Task: estimate the r²SCAN result for monoclinic CaMg3Se4 (Cm) (uniaxial strain ∥ [010]: -1.2%).
Answer: a-axis lattice constant 15.83 Å, unit cell dimension b 4.274 Å, lattice parameter c 7.601 Å, mass density 3.148 g/cm^3, mean nearest-neighbour distance 2.597 Å and shortest bond length from Mg to its first coordination sphere 2.540 Å

Q: What does r²SCAN give for Cd2Hg4STe5 (P3m1)?
A: The a-axis lattice constant is 4.574 Å, the lattice parameter c is 22.36 Å, the mass density is 6.957 g/cm^3, the mean nearest-neighbour distance is 2.768 Å, the shortest bond length from S to its first coordination sphere is 2.538 Å and the maximum first-shell bond length around sulfur is 2.711 Å.

Q: What does HSE give for trigonal Ba3O2S (P-3m1)?
A: The a-axis lattice constant is 4.093 Å, the lattice parameter c is 10.14 Å, the mass density is 5.375 g/cm^3 and the mean nearest-neighbour distance is 2.864 Å.

Q: What does r²SCAN give for CdIn2SiO6 (R3) (+0.75% biaxial strain in the (0001) plane)?
A: The a-axis lattice constant is 5.347 Å, the lattice parameter c is 13.98 Å, the mass density is 6.706 g/cm^3, the mean nearest-neighbour distance is 1.919 Å, the shortest bond length from O to its first coordination sphere is 1.807 Å and the maximum first-shell bond length around oxygen is 1.845 Å.